Compound, Symmetry, Theory, Isotropic shear modulus μ (Hill approximation) [GPa], VRH Young's modulus [GPa], Elastic stiffness constant C11 [GPa], Elastic stiffness constant C12 [GPa], Elastic stiffness constant C13 [GPa], Elastic stiffness constant C33 [GPa]
RbCoS₂, #166, PET-OMat-S (machine-learned potential), 33.30, 84.76, 127.1, 42.80, 30.59, 102.4
TiCrMn₂Rh₁₂, #139, PET-OMat-S (machine-learned potential), 136.0, 318.7, 274.3, 88.42, 109.6, 297.3